Simulation summary

[hybrid DFT (HSE06)] Na4AcO4 (space group C2/m): calculated bandgap = 0.53 eV